Calculated properties

amorphous HfO2 with 6.7 F per nm², surface Hf atom (bonded to 3 O and 3 F, and to O of the adsorbate; 2.5 Å below the adsorbate-free surface's top heavy atom) beside reacted acetic acid (split into C2H3O2 (on Hf) and H (on O)), coverage 0.84 per nm² / PBEsol ΔSCF on r²SCAN+rVV10 geometries (remark: its lab check passed, but had no case like this; one small patch, and a learned potential made the glass; the surface is metastable, as it has a lower form; its calibration, in a metal, may not carry over; other products may be lower; less sure for a transition metal in a compound) / Hf 4f7/2 BE (vs. E_vac of the adsorbate-free surface, one-point calibration to experiment): 22.48 eV